Calculated properties

## HfNiCuZn (#216)
DFT-r2SCAN results
Hf 5d partial density of states at the Fermi level per eV per Hf atom: 1.19
Ni 3d partial density of states at the Fermi level per eV per Ni atom: 0.63
Cu 3d partial density of states at the Fermi level per eV per Cu atom: 0.18
Zn 3d partial density of states at the Fermi level per eV per Zn atom: 0.014

## Zr4InSnC2 (#187)
DFT-r2SCAN results
Zr 4d partial density of states at the Fermi level per eV per Zr atom: 0.48
In 5s partial density of states at the Fermi level per eV per In atom: 0.023
In 5p partial density of states at the Fermi level per eV per In atom: 0.18
Sn 5s partial density of states at the Fermi level per eV per Sn atom: 0.027
Sn 5p partial density of states at the Fermi level per eV per Sn atom: 0.25
C 2p partial density of states at the Fermi level per eV per C atom: 0.047

## YMgGa (#189)
DFT-r2SCAN results
Y 4d partial density of states at the Fermi level per eV per Y atom: 0.20
Ga 4s partial density of states at the Fermi level per eV per Ga atom: 0.001
Ga 4p partial density of states at the Fermi level per eV per Ga atom: 0.075

## Y3Fe2Sn4 (#2)
DFT-r2SCAN results
Y 4d partial density of states at the Fermi level per eV per Y atom: 0.52
Fe 3d partial density of states at the Fermi level per eV per Fe atom: 0.55
Sn 5s partial density of states at the Fermi level per eV per Sn atom: 0.010
Sn 5p partial density of states at the Fermi level per eV per Sn atom: 0.14